| Crystal | Space group | System | Method | Shortest V–V distance [Å] | Closest V···Si contact [Å] | Shortest Si–Si distance [Å] |
|---|---|---|---|---|---|---|
| VSi2 | P6222 | randomly placed V atoms on Si sites, 12.2 per 100 lattice sites, or 18% of the Si sites | PBEsol | 2.44 | 2.44 | 2.44 |